DFT results

PBEsol on r2SCAN+rVV10 geometries run on freestanding (101)-oriented Hf₀.₅Zr₀.₅O₂ thin film 8 cation layers thick, cut from the ferroelectric orthorhombic Pca2_1 phase, c-axis polarization, plane-by-plane Hf/Zr alternation, 1 extra F⁻ on the + surface and as many extra H⁺ on the − surface per 37 Å² cell (remark: not checked against measurements; the bare film is only metastable) finished: ΔE per surface charge pair added by HF uptake, vs. the bare slab (negative if favorable) = -3.373 eV
harmonic transition-state theory on RPBE//rev-vdW-DF2 run on surface step (CH₃)₂NNH₂* → N(CH₃)₂* + NH₂* on Ir (111) precovered by 1.9 (EtCp) per nm², in-plane cell area 1.61 nm² (remark: any barrier to entering the layer is left out; may be too fast, as any rise to the separated fragments isn't counted) finished: log10(reaction probability per collision from the gas) at 300 °C, site blocking by the layer ignored = -8.3